DFT results

SrAu2P (space group I-4m2) was studied in SevenNet-0 (machine-learned potential), where its lowest Γ-point phonon frequency excluding acoustic modes (imaginary reported as negative) equals 40.31 1/cm.